First-principles data

Ti solute at the Σ9 (221)[1-10] STGB in fcc Ir, solute coverage of 1.13 nm⁻² | PBEsol (remark: the same calculation in r2SCAN missed its lab check) | segregation energy at the most favorable segregation site, referenced to the lowest-energy bulk Ir site (negative means segregation is favorable) -0.21 eV